Simulation summary

Crystal, Space group, System, Method, Atomic volume [Å3/atom]
monoclinic ordered Ba₂Zn₀.₅Cd₀.₅, "P2/m, No. 10", -, PET-MAD-S 1.6 (machine-learned potential), 45
cubic AgPdP (silver palladium phosphide), "F4̄3m, No. 216", -, DFT (PBEsol), 16
tetragonal ordered Cd₀.₂₅Zn₀.₇₅O, "P4̄m2, No. 115", -, DFT (LDA), 12
rhombohedral AuRhTe₂ (gold rhodium telluride), "R3̄m, No. 166", -, optB88-vdW, 27
trigonal LuAlWO₆ (lutetium aluminum tungsten oxide), "P312, No. 149", -, DFT (PBEsol), 11
monoclinic Ga₂AlInAs₃Sb, "Cm, No. 8", (100)-plane biaxial strain: +2%, DFT (PBEsol), 26
monoclinic LaY₃Pd₄O₁₀ (lanthanum yttrium palladium oxide), "Pm, No. 6", (001)-plane biaxial strain: -1.2%, DFT (PBEsol), 12
tetragonal Fr₂RbBiH₂F₄, "I4/mmm, No. 139", -, DFT (r2SCAN), 24